Computed values

Q: What does DFT (PBEsol) give for N diffusion along the Σ9 (114)[1-10] symmetric tilt grain boundary in bcc Ta (remark: the same calculation in r2SCAN missed its lab check)?
A: The segregation energy referenced to the solute's lowest-energy site in bulk Ta (negative values favor segregation) is -0.56 eV.